Calculated properties

compound & space group & theory & formation enthalpy [eV/atom] \\
\hline
zinc-blende NiN & - & RPA@r2SCAN & 0.60 \\
Cu$_2$ZnGeSeS$_3$ & Cm, monoclinic & DFT-r2SCAN & -0.54 \\
Lu$_3$As$_2$S & P-3m1, trigonal & MACE-MPA-0 (machine-learned potential) & -1.64 \\
PdPtSn$_2$ & Pmn2$_1$, orthorhombic & DFT-PBEsol & -0.57 \\